Calculated properties

According to LDA, a sheet of PtSe has a work function of 5.2 eV. According to PBE, a 2D sheet of TaSnS4 has a work function of 5.5 eV.